Computed values

melt-quenched amorphous InGaZnO4 (quench rate 270 K/ps), Ga atom (bonded to 4 O; 2.46 Å from the defect) at interstitial H (charge -1; as a hydroxyl; nearest metals Ga at 2.5 Å, In at 2.7 Å, Zn at 3.0 Å, In at 3.4 Å and In at 3.5 Å) / HSE06 on r²SCAN geometries (remark: such values missed their lab check; a learned potential made the glass; it may ionize in a larger cell; metals trap two of the electrons, and in HSE06 such forms are almost never as stable as charge +1) / quadrupole interaction constant C_Q of the ⁷¹Ga nucleus -15.9 MHz